[HSE06 + transition-state theory with r2SCAN prefactors] amorphous indium gallium zinc oxide (In:Ga:Zn = 1:3:6 in atomic ratio) with interstitial hydrogen, 154-atom cell, configuration 1 (remark: a learned potential made the glass; the activation energy is too high, to judge by measurements): diffusion activation energy of the defect (charge state +1, 100–400 °C) = 1.20 eV, log10 of the diffusion pre-exponential factor D_0 in cm²/s, charge state +1, 100 to 400 °C = -1.4
[HISS + transition-state theory with r2SCAN prefactors] O-site vacancy in amorphous quaternary In–Ga–Zn–O, In:Ga:Zn = 4:2:3, 168-atom cell, configuration 3 (remark: a learned potential made the glass; not checked against measurements; corrected for the glass's own relaxation): diffusion activation energy of the defect (charge state +2, 100–400 °C) = 1.78 eV, log10 of the diffusion pre-exponential factor D_0 in cm²/s, charge state +2, 100 to 400 °C = -0.8
[HSE06 (relaxed in HSE06) + transition-state theory with r2SCAN prefactors] O-site vacancy in 1:1 In:Zn amorphous oxide (cation atomic ratio), 162-atom cell, configuration 3 (remark: a learned potential made the glass; not checked against measurements): diffusion activation energy of the defect (charge state +2, 100–400 °C) = 0.89 eV, log10 of the diffusion pre-exponential factor D_0 in cm²/s, charge state +2, 100 to 400 °C = -3.4
[HSE06 (relaxed in HSE06) + transition-state theory with r2SCAN prefactors] amorphous indium gallium zinc oxide (In:Ga:Zn = 5:1:3 in atomic ratio) with interstitial hydrogen, 168-atom cell, configuration 3 (remark: a learned potential made the glass; the activation energy is too high, to judge by measurements): diffusion activation energy of the defect (charge state +1, 100–400 °C) = 1.21 eV, log10 of the diffusion pre-exponential factor D_0 in cm²/s, charge state +1, 100 to 400 °C = -2.0
[DD-PBE0 + transition-state theory with r2SCAN prefactors] hydrogen interstitial in low-density a-InGaZnO4 with a density of 4.75 g cm⁻³, 168-atom cell, configuration 1 (remark: a learned potential made the glass; the activation energy is too high, to judge by measurements): diffusion activation energy of the defect (charge state +1, 100–400 °C) = 1.06 eV, log10 of the diffusion pre-exponential factor D_0 in cm²/s, charge state +1, 100 to 400 °C = -2.0
[HSE06 + transition-state theory with r2SCAN prefactors] O-site vacancy in 2:1 Ga:Zn amorphous oxide (cation atomic ratio), 168-atom cell, configuration 2 (remark: a learned potential made the glass; not checked against measurements): diffusion activation energy of the defect (charge state +2, 100–400 °C) = 1.63 eV, log10 of the diffusion pre-exponential factor D_0 in cm²/s, charge state +2, 100 to 400 °C = 0.0
[DD-PBE0 + transition-state theory with r2SCAN prefactors] O-site vacancy in 1:2 In:Ga amorphous oxide (cation atomic ratio), 180-atom cell, configuration 7 (remark: a learned potential made the glass; not checked against measurements): diffusion activation energy of the defect (charge state +2, 100–400 °C) = 2.09 eV, log10 of the diffusion pre-exponential factor D_0 in cm²/s, charge state +2, 100 to 400 °C = -0.7
[HSE06 + transition-state theory with r2SCAN prefactors] a-In-Ga-O (In:Ga = 2:1) containing an H_i defect, 180-atom cell, configuration 3 (remark: a learned potential made the glass; the activation energy is too high, to judge by measurements): diffusion activation energy of the defect (charge state +1, 100–400 °C) = 1.46 eV, log10 of the diffusion pre-exponential factor D_0 in cm²/s, charge state +1, 100 to 400 °C = -0.9
[DD-PBE0 + transition-state theory with r2SCAN prefactors] O-site vacancy in amorphous quaternary In–Ga–Zn–O, In:Ga:Zn = 2:3:1, 174-atom cell, configuration 7 (remark: a learned potential made the glass; not checked against measurements; a lower path may be missing): diffusion activation energy of the defect (charge state +2, 100–400 °C) = 1.77 eV, log10 of the diffusion pre-exponential factor D_0 in cm²/s, charge state +2, 100 to 400 °C = -0.7
[HSE06 (relaxed in HSE06) + transition-state theory with r2SCAN prefactors] amorphous indium gallium zinc oxide (In:Ga:Zn = 3:2:1 in atomic ratio) with interstitial hydrogen, 174-atom cell, configuration 7 (remark: a learned potential made the glass; the activation energy is too high, to judge by measurements): diffusion activation energy of the defect (charge state +1, 100–400 °C) = 1.37 eV, log10 of the diffusion pre-exponential factor D_0 in cm²/s, charge state +1, 100 to 400 °C = -0.7
[HISS + transition-state theory with r2SCAN prefactors] O-site vacancy in 5:1 Ga:Zn amorphous oxide (cation atomic ratio), 174-atom cell, configuration 2 (remark: a learned potential made the glass; not checked against measurements): diffusion activation energy of the defect (charge state +2, 100–400 °C) = 2.06 eV, log10 of the diffusion pre-exponential factor D_0 in cm²/s, charge state +2, 100 to 400 °C = -0.1
[HSE06 + transition-state theory with r2SCAN prefactors] an O vacancy in amorphous In-Ga oxide (In:Ga = 3:1), 180-atom sample no. 7 (remark: a learned potential made the glass; not checked against measurements): diffusion activation energy of the defect (charge state +2, 100–400 °C) = 1.50 eV, log10 of the diffusion pre-exponential factor D_0 in cm²/s, charge state +2, 100 to 400 °C = -3.3
[HISS + transition-state theory with r2SCAN prefactors] amorphous indium gallium zinc oxide (In:Ga:Zn = 5:1:6 in atomic ratio) with interstitial hydrogen, 162-atom cell, configuration 3 (remark: a learned potential made the glass; the activation energy is too high, to judge by measurements; the highest saddle's energy is only estimated): diffusion activation energy of the defect (charge state +1, 100–400 °C) = 1.21 eV, log10 of the diffusion pre-exponential factor D_0 in cm²/s, charge state +1, 100 to 400 °C = -1.5
[HSE06 + transition-state theory with r2SCAN prefactors] interstitial H in amorphous In-Zn oxide (In:Zn = 5:1), 174-atom sample no. 7 (remark: a learned potential made the glass; the activation energy is too high, to judge by measurements): diffusion activation energy of the defect (charge state +1, 100–400 °C) = 1.08 eV, log10 of the diffusion pre-exponential factor D_0 in cm²/s, charge state +1, 100 to 400 °C = -2.3
[DD-PBE0 + transition-state theory with r2SCAN prefactors] amorphous indium gallium zinc oxide (In:Ga:Zn = 3:1:1 in atomic ratio) with interstitial hydrogen, mean over samples (remark: a learned potential made the glass; the activation energy is too high, to judge by measurements): diffusion activation energy of the defect (charge state +1, 100–400 °C) = 1.28 eV
[r2SCAN + transition-state theory] a-In-Zn-O (In:Zn = 1:3) containing an H_i defect, 153-atom cell, configuration 6 (remark: a learned potential made the glass; the activation energy is too high, to judge by measurements): diffusion activation energy of the defect (charge state +1, 100–400 °C) = 1.56 eV, log10 of the diffusion pre-exponential factor D_0 in cm²/s, charge state +1, 100 to 400 °C = -1.2
[HSE06 (relaxed in HSE06) + transition-state theory with r2SCAN prefactors] amorphous indium gallium zinc oxide (In:Ga:Zn = 4:1:1 in atomic ratio) with interstitial hydrogen, 174-atom cell, configuration 7 (remark: a learned potential made the glass; the activation energy is too high, to judge by measurements; corrected for the glass's own relaxation): diffusion activation energy of the defect (charge state +1, 100–400 °C) = 1.07 eV, log10 of the diffusion pre-exponential factor D_0 in cm²/s, charge state +1, 100 to 400 °C = -1.2
[HISS + transition-state theory with r2SCAN prefactors] H at an interstitial site in a-Ga2O3, 180-atom cell, configuration 2 (remark: a learned potential made the glass; the activation energy is too high, to judge by measurements): diffusion activation energy of the defect (charge state +1, 100–400 °C) = 1.27 eV, log10 of the diffusion pre-exponential factor D_0 in cm²/s, charge state +1, 100 to 400 °C = -1.1
[r2SCAN + transition-state theory] O-site vacancy in amorphous quaternary In–Ga–Zn–O, In:Ga:Zn = 2:1:1, 171-atom cell, configuration 6 (remark: a learned potential made the glass; not checked against measurements): diffusion activation energy of the defect (charge state +2, 100–400 °C) = 1.06 eV, log10 of the diffusion pre-exponential factor D_0 in cm²/s, charge state +2, 100 to 400 °C = -2.4
[HSE06 (relaxed in HSE06) + transition-state theory with r2SCAN prefactors] a-In-Ga-O (In:Ga = 1:1) containing an H_i defect, 180-atom cell, configuration 4 (remark: a learned potential made the glass; the activation energy is too high, to judge by measurements; the highest saddle's energy is only estimated): diffusion activation energy of the defect (charge state +1, 100–400 °C) = 1.28 eV, log10 of the diffusion pre-exponential factor D_0 in cm²/s, charge state +1, 100 to 400 °C = -1.2
[HISS + transition-state theory with r2SCAN prefactors] an O vacancy in amorphous In-Ga-Zn oxide (In:Ga:Zn = 1:4:1), 174-atom sample no. 8 (remark: a learned potential made the glass; not checked against measurements): diffusion activation energy of the defect (charge state +2, 100–400 °C) = 1.65 eV, log10 of the diffusion pre-exponential factor D_0 in cm²/s, charge state +2, 100 to 400 °C = -0.8
[HSE06 (relaxed in HSE06) + transition-state theory with r2SCAN prefactors] an O vacancy in amorphous In-Ga oxide (In:Ga = 1:5), 180-atom sample no. 3 (remark: a learned potential made the glass; not checked against measurements; corrected for the glass's own relaxation): diffusion activation energy of the defect (charge state +2, 100–400 °C) = 1.84 eV, log10 of the diffusion pre-exponential factor D_0 in cm²/s, charge state +2, 100 to 400 °C = -1.5
[r2SCAN + transition-state theory] O-site vacancy in 2:1 In:Zn amorphous oxide (cation atomic ratio), 168-atom cell, configuration 8 (remark: a learned potential made the glass; not checked against measurements; corrected for the glass's own relaxation): diffusion activation energy of the defect (charge state +2, 100–400 °C) = 1.78 eV, log10 of the diffusion pre-exponential factor D_0 in cm²/s, charge state +2, 100 to 400 °C = 1.2
[HSE06 + transition-state theory with r2SCAN prefactors] amorphous indium gallium zinc oxide (In:Ga:Zn = 2:1:2 in atomic ratio) with interstitial hydrogen, 161-atom cell, configuration 5 (remark: a learned potential made the glass; the activation energy is too high, to judge by measurements): diffusion activation energy of the defect (charge state +1, 100–400 °C) = 1.39 eV, log10 of the diffusion pre-exponential factor D_0 in cm²/s, charge state +1, 100 to 400 °C = -1.6
[HSE06 (relaxed in HSE06) + transition-state theory with r2SCAN prefactors] a-In-Zn-O (In:Zn = 1:5) containing an H_i defect, 150-atom cell, configuration 1 (remark: a learned potential made the glass; the activation energy is too high, to judge by measurements): diffusion activation energy of the defect (charge state +1, 100–400 °C) = 1.26 eV, log10 of the diffusion pre-exponential factor D_0 in cm²/s, charge state +1, 100 to 400 °C = -0.9
[DD-PBE0 + transition-state theory with r2SCAN prefactors] amorphous indium gallium zinc oxide (In:Ga:Zn = 10:1:1 in atomic ratio) with interstitial hydrogen, 177-atom cell, configuration 4 (remark: a learned potential made the glass; the activation energy is too high, to judge by measurements): diffusion activation energy of the defect (charge state +1, 100–400 °C) = 1.43 eV, log10 of the diffusion pre-exponential factor D_0 in cm²/s, charge state +1, 100 to 400 °C = -2.2
[HSE06 (relaxed in HSE06) + transition-state theory with r2SCAN prefactors] an O vacancy in amorphous In-Ga-Zn oxide (In:Ga:Zn = 1:3:2), 168-atom sample no. 5 (remark: a learned potential made the glass; not checked against measurements): diffusion activation energy of the defect (charge state +2, 100–400 °C) = 1.65 eV, log10 of the diffusion pre-exponential factor D_0 in cm²/s, charge state +2, 100 to 400 °C = -0.5
[DD-PBE0 + transition-state theory with r2SCAN prefactors] interstitial H in amorphous In-Ga-Zn oxide (In:Ga:Zn = 3:1:2), 168-atom sample no. 7 (remark: a learned potential made the glass; the activation energy is too high, to judge by measurements): diffusion activation energy of the defect (charge state +1, 100–400 °C) = 1.39 eV, log10 of the diffusion pre-exponential factor D_0 in cm²/s, charge state +1, 100 to 400 °C = -0.5
[HSE06 (relaxed in HSE06) + transition-state theory with r2SCAN prefactors] a-In-Zn-O (In:Zn = 1:2) containing an H_i defect, 156-atom cell, configuration 3 (remark: a learned potential made the glass; the activation energy is too high, to judge by measurements): diffusion activation energy of the defect (charge state +1, 100–400 °C) = 1.46 eV, log10 of the diffusion pre-exponential factor D_0 in cm²/s, charge state +1, 100 to 400 °C = -0.3
[HSE06 + transition-state theory with r2SCAN prefactors] interstitial H in amorphous In2O3, mean over samples (remark: a learned potential made the glass; the activation energy is too high, to judge by measurements): diffusion activation energy of the defect (charge state +1, 100–400 °C) = 1.24 eV
[DD-PBE0 + transition-state theory with r2SCAN prefactors] O-site vacancy in 1:1 Ga:Zn amorphous oxide (cation atomic ratio), 162-atom cell, configuration 6 (remark: a learned potential made the glass; not checked against measurements): diffusion activation energy of the defect (charge state +2, 100–400 °C) = 1.59 eV, log10 of the diffusion pre-exponential factor D_0 in cm²/s, charge state +2, 100 to 400 °C = -2.5
[r2SCAN + transition-state theory] a-Ga-Zn-O (Ga:Zn = 1:2) containing an H_i defect, 156-atom cell, configuration 4 (remark: a learned potential made the glass; the activation energy is too high, to judge by measurements): diffusion activation energy of the defect (charge state +1, 100–400 °C) = 1.26 eV, log10 of the diffusion pre-exponential factor D_0 in cm²/s, charge state +1, 100 to 400 °C = -1.2